Computed values

Calculations on a free-standing (101) slab of tetragonal (P42/nmc) Hf0.5Zr0.5O2 with 6 cation layers (indexed on a 3.6 × 3.6 × 5.2 Å cell, Hf and Zr in alternate planes, with 2 H2O taken up on each face, doped with 1 Ti for Hf per 45 Å² cell, dopants in the second cation layer at the face with the higher vacuum level before doping) with PBEsol on r2SCAN+rVV10 geometries (remark: the same calculation in r2SCAN+rVV10 missed its lab check; the doped film is only metastable with the dopants in the middle) yield an E_seg (vs. middle of the film, negative = favorable) of -0.144 eV per Ti.

Calculations on the reaction O-SiMe2(NMe2)* + H2O → O-SiMe2(OH)* + HNMe2 (co-reactant's ligand exchange; following O-H* + SiMe2(NMe2)2 → O-SiMe2(NMe2)* + HNMe2; the grafted Si is bonded to one O of the surface) on amorphous SiO2 with 4.1 OH groups per square nanometer (A = 1.45 nm² per surface cell) with RPBE//r2SCAN+rVV10 (remark: r2SCAN+rVV10 missed its lab check on barriers; a higher saddle may lie on the way; one patch of a glass that a learned potential made; the saddle covers only a later part of the step; the saddle covers only part of the step) yield an activation energy of the reverse step, largest rise from a minimum to a saddle of 1.11 eV.

With PBEsol on HSE06 geometries, we obtain for substitutional Li on the Ga site next to an O monovacancy (Li_Ga–V_O) in beta-Ga2O3 (space group C2/m) (charge +2, spin 1, on the Ga site with 4 O at a mean 1.84 Å and the O site with 3 Ga at a mean 1.91 Å, about Cs symmetry, nucleus: Ga with 6 O at 1.94 to 2.12 Å, 3.45 Å from the atom with the most spin, mean of 2 alike) a ⁶⁹Ga quadrupolar coupling constant CQ of -19.5 MHz and a N↑ − N↓ in the atom's Voronoi cell of -0.001 electrons.

Calculations on one impact of a neutral 25 eV Ne atom on H-terminated Si(100)-(2×1) (one H per dimer atom) (normal incidence, b = 1.92 Å and 0.14 Å to Si atoms at 1.2 Å and 2.5 Å below the top respectively, Ts = 0 K, depth counted from the highest atom of the host, positive below) with r2SCAN molecular dynamics (remark: the slab is thin for this impact; one trajectory, not a mean) yield a projectile depth after 0.8 fs of -2.32 angstrom, a projectile depth after 5 fs of -1.67 angstrom, a projectile depth after 9.2 fs of -1.02 angstrom, a projectile depth after 13.5 fs of -0.37 angstrom, a projectile depth after 17.8 fs of 0.28 angstrom and a projectile depth after 22.4 fs of 0.92 angstrom.

With r2SCAN ΔSCF, we obtain for substitutional Li on the Ga site next to substitutional Sc on the Ga site (Li_Ga–Sc_Ga) in GaN (charge -2, atom: Li with 4 N at 2.01 to 2.05 Å, part of the defect) (remark: such values missed their lab check, which had only other elements) a Li 1s binding energy minus that of lithium substituting for gallium in charge state -2 of 0.07 eV, a Li 1s BE shift due to initial-state effects, relative to the Li-on-Ga defect at q = -2 of 0.09 eV and a Li 1s XPS shift due to final-state effects (referenced to lithium substituting for gallium in the -2 charge state) of -0.02 eV.

With PBEsol+SOC + Landauer transport, we obtain for Sn at the Σ5 (001) twist grain boundary in fcc Ir (substituting for Ir, 2.71 solute atoms per nm²) (remark: the same calculation in r2SCAN missed its lab check on pure metals' clean boundaries; may not be converged) a RA_doped − RA_clean of 0.275 fΩ m², a Sharvin-corrected specific resistance of 0.887 fΩ m², an average reflection probability R of 63.0 % and a G/A (Landauer) of 0.7108 ×10¹⁵ S/m².

With RPBE//r2SCAN+rVV10, we obtain for the ligand transfer F* + TaCl5 → Cl* + TaFCl4, which hands Cl to a top Al atom (originally bonded to 3 O and 3 F) on fluorinated α-Al2O3(0001) with 15.3 F/nm² (surface area of 1.37 nm² per cell) (remark: not checked against measurements) an energy of adsorption before the reaction step (negative if bound) of 0.37 eV and a reaction energy from the separated reactants to the separated products, in the surface's lowest form found of 0.98 eV.

Calculations on the band of the Hf-N stretch of N bonded to two C and Hf (mixed with the rock of CH3 bonded to N; symmetric N-C stretch of CH3 bonded to N; 2 modes per cell) at the reacting site after the step S-H* + Hf(NMe2)4 → S-Hf(NMe2)3* + HNMe2 on Ge(100)-(2×1), with one SH and one H on each dimer, and every SH on the same side of the row (1.3 nm² cell) with DFT (PBEsol) (remark: the product may have lower forms) yield a mean length of the bonds involved in the stretch of 2.007 angstrom.

Calculations on CH3CH(CH3)OH/Ru(0001) (methylcyclopentadienyl precoverage 1.9 nm⁻²) (in-plane cell area 1.59 nm²) with RPBE//rev-vdW-DF2 (remark: the same calculation in rev-vdW-DF2 missed its lab check on clean surfaces; the clean surface's cell may differ in width) yield a change in adsorbate binding energy from the clean surface (positive = weakened, negative = strengthened) of 0.22 eV.

Calculations on the reaction Hf(N(CH3)2)2(NH2)(Cp)* + H* → Hf(N(CH3)2)(NH2)(Cp)* + HN(CH3)2* on Hf/N-terminated HfN(100) with harmonic transition-state theory on rev-vdW-DF2 (remark: this method missed its lab check on barriers; a much lower path may exist) yield a log10(kf/s⁻¹) at 200 °C, per site at unit coverages of -7.1, a log10(kf/s⁻¹) at 300 °C, per site at unit coverages of -3.4, a log10(kf/s⁻¹) at 400 °C, per site at unit coverages of -0.9 and a log10(k_rev/s⁻¹) at 300 °C, per site at unit coverages of -2.1.

With r2SCAN+rVV10, we obtain for the reaction SiH2Cl2(g) → SiHCl2* + H* (dissociative adsorption; SiHCl2 goes to the Ge atom and H to the Ga atom) at the two atoms of one dimer (bare Ge and bare Ga) on clean Ge(001)-(2×1) surface (A = 2.56 nm² per surface cell) a TS distance between the Si and Ge atoms that become bonded of 2.74 angstrom, a TS distance between the H and Ga atoms that become bonded of 1.71 angstrom, a d(Si–H) at the TS (bond cleaved) of 1.65 angstrom and a νi(TS), lower bound of 82 cm^-1.

Calculations on amorphous Si2N2O with one added Ba atom (mean over the most stable site of each cell) with DFT (r2SCAN) (remark: not checked against measurements; a learned potential made the glass; the guest binds to a flaw of the glass in some cells; a charge between them is left out, as it didn't stay on the guest) yield a trap level Et − Ev (2+/0) of 1.68 eV.

Calculations on the gas-phase abstraction Ru(PhEt)(chd) + F → Ru(cyclo[C(CH2CH2)CHCHCHCHCH])(chd) + HF (PhEt: ethylbenzene, chd: 1,3-cyclohexadiene) with transition-state theory with Eckart tunneling on ωB97M-V//ωB97X-D3(BJ) (remark: not checked against measurements; in ωB97M-V at 300 °C it's limited by collisions, so only an upper bound; overstated, as the saddle lies below the reactants) yield a log10 of the ratio of reaction rate to collision rate at 100 °C in the high-pressure limit of 0.0, a log10 of the ratio of reaction rate to collision rate at 200 °C in the high-pressure limit of 0.0, a log10 of the ratio of reaction rate to collision rate at 300 °C in the high-pressure limit of 0.0 and a log10 of the ratio of reaction rate to collision rate at 400 °C in the high-pressure limit of 0.0.

With ωB97M-V//r2SCAN+rVV10, we obtain for the reaction Hf(acnac)* + F* + Hacnac(g) → Hf(acnac)2* + HF(g) (acnac = 4-iminopent-2-en-2-olate) at a top Hf atom (originally bonded to 6 F; already out on the surface, 6.3 Å from its lattice site) on fluorinated (-111) surface of monoclinic HfO2 with 18.3 F atoms per nm² (surface: rebuilt, cell area: 1.31 nm²) (remark: not checked against measurements; the surface has many rebuilt forms, and lower ones may exist; the surface is metastable, as it has a lower form) a reaction energy of ligand uptake of -0.87 eV.

With r2SCAN+rVV10, we obtain for a ferroelectric o-phase (Pca21) Hf0.5Zr0.5O2 (001) layer between two grounded W (110) contacts (8 cation planes thick, ordered alloy, bcc W strained to fit the film, single domain, polarization counted from cubic fluorite, with Sn in place of all the outermost cations at its top interface, polarized toward the top interface) (remark: not checked against measurements; an interface reacted) a ratio of the out-of-plane polarization in the middle of the film to that of the bulk of 114 %.

With LAK on r2SCAN geometries, we obtain for an In atom (with a share of the trapped electrons; neighbours O at 2.15, 2.17, 2.19 and 2.44 Å; H at 1.89 Å; nearest metal Ga at 2.66 Å; 1.74 Å from the defect) at an O vacancy holding one H (charge -1; as H on metal; the missing O was bonded to 1 In and 2 Ga; nearest metals Ga at 1.6 Å, In at 1.7 Å, Ga at 2.2 Å, Ga at 3.3 Å and In at 3.4 Å) in amorphous In-Ga mixed oxide with a molar In-to-Ga ratio of 1:5 (remark: such values missed their lab check, which had only other elements; a learned potential made the glass; metals trap two of the electrons, and in HSE06 such forms are almost never as stable as charge +1; includes a lasting rearrangement of the glass) a ¹¹⁵In quadrupolar coupling constant C_Q of -128 MHz and an EFG asymmetry parameter η of 0.77.

With r2SCAN+rVV10, we obtain for the reaction Fe(CO)5 → Fe(CO)4* + CO (neutral ligand's displacement) on hydroxylated monoclinic HfO2(-111) with 2.3 terminal and 2.3 bridging OH/nm² (A = 1.31 nm² per surface cell) a Bader net atomic charge on the reacting O atom, transition state of -1.33 e, a Bader net atomic charge on the reacting Fe atom, transition state of 0.94 e and a Bader net atomic charge on the reacting C atom, transition state of 0.81 e.

With HSE06 on r2SCAN geometries, we obtain for an O atom (bonded to 1 In and 2 Ga at 1.82 to 2.10 Å) in amorphous In-Ga-Zn oxide (In:Ga:Zn = 1:2:1) (defect-free, quenched sample 6) (remark: such values missed their lab check; a learned potential made the glass) a ¹⁷O quadrupole coupling constant (C_Q) of 5.81 MHz.

With PBEsol on HSE06 geometries, we obtain for substitutional Si on the As site next to an As monovacancy (Si_As–V_As) in GaAs (charge -1, spin 1/2, about C1 symmetry, nucleus: As with 4 Ga at 2.45 to 2.49 Å, 2.49 Å from the atom with the most spin) (remark: this charge is never the stable one) an arsenic-75 quadrupolar coupling constant CQ of 25.9 MHz and a N↑ − N↓ in the atom's Voronoi cell of 0.055 electrons.

Calculations on an O dangling bond (backed by two Hf) with added H near the interface of amorphous HfO2 on monolayer MoS2 (1.5 Å into the amorphous HfO2 from interface 2) with r2SCAN+rVV10 (remark: one site in one model; a lower structure may be missing; not checked against measurements) yield a passivation reaction energy (exothermic negative), exchanging atoms with H2 gas molecules, Fermi level at mid-gap of monolayer MoS2 of -1.96 eV.

With HSE06 (relaxed in HSE06), we obtain for a molecule of O2 occupying an interstice in an amorphous oxide of In and Zn in the atomic ratio 2:1 (averaged over void-adjacent sites) (remark: a learned potential made the glass; not checked against measurements, and a related check on crystals missed) a trap depth Ec − Et (0/1−) of 0.60 eV.

With r2SCAN+rVV10, we obtain for a wurtzite-phase Al0.67Sc0.33N (0001) layer between two grounded Ti-terminated TiN (111) contacts (8 cation planes thick, ordered alloy with zigzag chains of the rarer cation, rock-salt TiN strained to fit the film, abrupt single-domain model, with W in place of the metal of the electrode's first plane at its top interface, polarized away from the top interface, planes counted from the interface that the polarization points away from) (remark: not checked against measurements; the electrode is strained by up to 5.6%; an electrode reconstructed) a cation–anion polar displacement along the film normal in cation plane 7 of 0.53 angstrom and a cation–anion polar displacement along the film normal in cation plane 8 of 0.56 angstrom.

With LAK ΔSCF on r2SCAN geometries, we obtain for an O atom (neighbours In at 2.05 Å (which has 5 O), In at 2.08 Å (5 O), In at 2.13 Å (6 O); 2.53 Å from the defect) at an O vacancy with one H 2.7 Å away (charge -1; as H on metal; the missing O was bonded to 1 Ga and 2 Zn; the metals nearest to the vacant site are Ga at 1.4 Å, Zn at 1.8 Å, Ga at 2.9 Å, Zn at 3.4 Å and Ga at 3.7 Å) in reduced-density amorphous InGaZnO4 (ρ = 5.53 g cm⁻³) (remark: not checked against measurements; a learned potential made the glass; metals trap two of the electrons, and in HSE06 such forms are almost never as stable as charge +1; without the cell's charged background, about 0.2 eV higher per unit of positive charge) a core-electron binding energy shift ΔCEBE of O 1s from the O mean in the defect-free film of -0.49 eV.

With DFT (r2SCAN), we obtain for migration of the Br interstitial in zircon-type HfSiO4 (path: the lowest for long-range travel along one line, charge +1) (remark: a rival form or path lies close; not checked against measurements) a minimum eigenvalue of ΔPij = Pij(saddle) − ⟨Pij(ground state)⟩, averaged over orientations, P being the elastic dipole tensor (positive for expansion) of -6.9 eV, an intermediate principal component of the activation elastic dipole, saddle point minus orientation-averaged ground state (positive if it expands the crystal) of 0.3 eV and a highest principal value of the activation elastic dipole tensor (saddle point minus orientation-averaged ground state, positive for expansion) of 20.0 eV.

With BEEF-vdW on rev-vdW-DF2 geometries, we obtain for an ordered monolayer of the phosphonic acid C7H9O3P (R-PO(OH)2 → RPO3H* + ½ H2, R = benzyl) on clean nickel (111) surface (surface density 4.81 molecules per nm², 2 in each cell) (remark: not checked against measurements) an average reaction energy per adsorbate (uncoated surface and gas as reference, negative = favourable) of -1.10 eV and a work function of the bare surface of 5.28 eV.

Calculations on the reaction Si3H8* → SiH3SiH2* + SiH3* on Si-terminated CoSi2(111) precovered with 0.7 iPr-dad per nm² (1.49 nm² cell, iPr-dad: 1,4-diisopropyl-1,4-diazabutadiene) with harmonic transition-state theory on RPBE//rev-vdW-DF2 yield a log10(k_rev/s⁻¹) at 300 °C, per site at unit coverages of -7.8 and a log10(sr) at 300 °C, with sr the reactive sticking coefficient without blocking by the layer of -16.9.

With ωB97M-V//r2SCAN+rVV10, we obtain for the reaction Zr(OCH3)3* + F* → Zr vacancy + ZrF(OCH3)3(g) at a top Zr atom (originally bonded to 6 F) on (-111) face of β-ZrF4 (surface area of 1.80 nm² per cell) (remark: not checked against measurements; a state may be metastable) an etch product desorption energy of 3.29 eV.

Calculations on Cl on O's site next to Y on Zr's site in monoclinic ZrO2 (space group P21/c) (charge +1, spin 1/2, on the O site with 3 Zr at a mean 2.09 Å, about C1 symmetry, nucleus: Zr with 6 O at 2.04 to 2.23 Å and 1 Cl at 2.57 Å, 4.92 Å from the atom with the most spin) with PBEsol on HSE06 geometries (remark: this charge is never the stable one) yield a ⁹¹Zr quadrupole coupling constant CQ of -39.9 MHz and a N↑ − N↓ in the atom's Voronoi cell of 0.016 electrons.

Calculations on F on O's site next to a vacancy of La in hexagonal La2O3 (space group P-3m1) (charge -3, spin 1/2, on the O site with 4 La at a mean 2.39 Å, about Cs symmetry, nucleus: La with 7 O at 2.31 to 2.72 Å, 3.96 Å from the atom with the most spin, mean of 2 alike) with PBEsol on HSE06 geometries yield a N↑ − N↓ in the atom's Voronoi cell of 0.007 electrons.

Calculations on substitutional Mg on the Li site (Mg_Li) in trigonal LiNbO3 with hybrid DFT (HSE06) (remark: the host's gap is unsure; this method missed its lab check) yield a trap depth Ec − Et (1+/0) of 0.41 eV.

With HISS, we obtain for H interstitial near the amorphous Al2O3/amorphous Si3N4 interface (2.4 Å inside a-Si3N4 from interface 2, coordinated by 1 N (q = +1) or 1 Si (q = -1)) (remark: one site in one model; not converged with the cell's size; its depth differs with its charge; the same calculation in HSE06 missed its lab check) a thermodynamic charge-state transition energy (+1/-1) measured from the valence band top of amorphous Si3N4 of 3.01 eV.

Calculations on aqueous Al-N scission with HF as the etching species (AlF2(H2O)-NHAl(OH)2(H2O) cluster for AlN) (extra explicit waters: 3, etchant: 1 M, path: new group binds to the metal first) with ωB97M-V/SMD//B3LYP-D4 (remark: this method missed its lab check; includes the metal's uptake of water; the metal may hold too few waters; forms with a further bridge, which can be much lower, were left out) yield a ΔG(separated reactants → reactant complex) at 25 °C of -22.8 kJ/mol, a G(TS1) − G(separated reactants) for Al–F formation at 25 °C of 0.5 kJ/mol, a G(intermediate) − G(separated reactants) at 25 °C (bond intact, new non-aqua ligand on the metal) of -47.5 kJ/mol, a free-energy change from the separated reactants to the second transition state (Al–N bond scission accompanied by hydrogen transfer) at 25 °C of -0.6 kJ/mol and a Gibbs energy ΔG of the post-reactive complex relative to the reactants at infinite separation (25 °C) of -105.6 kJ/mol.